hydroxylated monoclinic HfO2(-111) surface (2.3 terminal OH/nm², 2.3 bridging OH/nm²), surface Hf atom (bonded to 6 O, and to O of the adsorbate; 1.6 Å below the adsorbate-free surface's top heavy atom) beside intact adsorbed SiMe3(OEt), surface coverage 0.76 nm⁻² | HSE06 ΔSCF on r²SCAN+rVV10 geometries (remark: its lab check passed, but had no case like this; less sure for a transition metal in a compound) | Hf 4f7/2 binding energy shift relative to the substrate peak: 0.36 eV